When Cu4InGe (F-43m, No. 216) is calculated with r2SCAN, the interband contribution to ε_2 at 0.5 eV is 132, the interband contribution to ε_2 at 0.75 eV is 126, the interband contribution to ε_2 at 1 eV is 47, the interband contribution to ε_2 at 1.25 eV is 33, the interband contribution to ε_2 at 1.5 eV is 25 and the interband contribution to ε_2 at 2 eV is 22. When La6CBi2N (Fm-3m) is calculated with r²SCAN+rVV10, the CIELAB lightness L* is 59, the colour parameter a* is 14, the CIELAB b* is -7 and the CIELAB chroma C* is 16. When Ba8RhPt2Zn (P2/m, No. 10) is calculated with r2SCAN, the total spin mag. moment incl. SO coupling is 0.06 μB per formula unit. When Y4Ni2In5 (P2/m, No. 10) is calculated with r2SCAN, the C11 is 117 GPa, the C12 is 45.2 GPa, the C13 is 52.8 GPa, the C22 is 89.3 GPa, the C23 is 52.8 GPa and the C33 is 118 GPa. When LaFe10Si2 (Immm) is calculated with r2SCAN, the product of resistivity and electron mean free path along the least favourable axis is 23.6 ×10⁻¹⁶ Ω m² and the charge-current spin polarization P_j is 57 %. We ran r2SCAN on TiTa2B2 (P4/mbm) and found that its abs. cross section per particle volume (small sphere in water, 400–700 nm) is 13 μm²/μm³ and its abs. cross section per particle volume (small sphere in water, 700–1350 nm) is 6.6 μm²/μm³. When Ta2S8I (I422, No. 97) is calculated with r²SCAN+rVV10, the abs. cross section per particle volume (small sphere in water, 400–700 nm) is 7.2 μm²/μm³ and the abs. cross section per particle volume (small sphere in water, 700–1350 nm) is 7.4 μm²/μm³. We ran r2SCAN on MgZnPdF6 (P-31c, No. 163) and found that its bandgap pressure coefficient α_P is 5.6 meV/GPa, its calculated band gap volume deformation potential is -0.53 eV, its calculated change in the smallest direct energy gap per unit volumetric strain is -0.49 eV, its logarithmic volume derivative of the magnetic moment is -0.01 and its bulk modulus −V(∂P/∂V) is 95.1 GPa.